{"compound": "magnesia", "space_group": "P4_2/mnm", "method": "r2SCAN meta-GGA", "formation enthalpy [eV per atom]": -2.83, "measured": "MgO (NaCl type, Fm-3m): formation enthalpy = -601.7 kJ/mol (298 K)"}